Computed values

[r2SCAN meta-GGA] Ge3O2Sc4Y2 (I4/mmm), (101) slab, terminated by ScO over Y: specific surface energy = 1.26 J m⁻²
[r2SCAN meta-GGA] MgRu2Sc3 (P4/mmm), (100) slab, terminated by half a layer of MgRu2 over 3 Sc: scalar surface stress ½ Tr f (positive if tensile) = 0.9 N/m
[r2SCAN with HSE06 band edges] CN2O2Sm2 (P-3m1), O-site Cl (Cl_O), at the allowed chemical potentials that minimize its formation energy (remark: further charges may be stable): ΔH_f (E_F = E_VBM + E_g/2) = 2.17 eV
[r2SCAN+rVV10] F12Sb2Sr (C2): heat of formation = -2.88 eV atom⁻¹